Crystal	Space group	System	Method	Remark	Gallium-69 contact hyperfine constant [MHz]	⁶⁹Ga anisotropic hyperfine parameter b (A∥ = a + 2b) [MHz]
β-Ga2O3	C2/m	C on O's site next to Cl on O's site, charge 0, spin 1/2, on the O site with 3 Ga at a mean 1.91 Å and the O site with 4 Ga at a mean 2.01 Å, about Cs symmetry, nucleus: Ga with 5 O at 1.91 to 2.09 Å and 1 C at 2.19 Å, 2.19 Å from the atom with the most spin	PBEsol on HSE06 geometries	this charge is never the stable one; the isotropic part lacks core polarization	383	31.4
wurtzite gallium nitride	-	In-for-Ga substitution complexed with a Ca-for-Ga substitution, charge 0, spin 1/2, about C1 symmetry, nucleus: Ga with 4 N at 1.92 to 1.95 Å, 1.95 Å from the atom with the most spin	r²SCAN on HSE06 geometries	the isotropic part lacks core polarization; in a test radical the isotropic part was over 25% off the all-electron value	-90.0	2.06
zinc-blende GaAs	F-43m	Ga on As's site next to Ga on As's site, charge +1, spin 1/2, about Cs symmetry, nucleus: Ga with 4 As at 2.44 to 2.45 Å, 5.72 Å from the atom with the most spin, mean of 2 alike	DD-PBE0 on HSE06 geometries	the ground state is unsure; the isotropic part lacks core polarization	26.1	7.12